Computed values

Formula  Space group  System  Theory  Result
Nb$_2$MoVO$_8$  Pm  +2% uniaxial strain along [100], other dimensions held  BLYP  net spin moment 0.15 μ_B/atom
LaPbAlTiO$_6$  F$\bar{4}$3m  -  MACE-MPA-0 (machine-learned potential)  average volume per atom 11.8 Å3/atom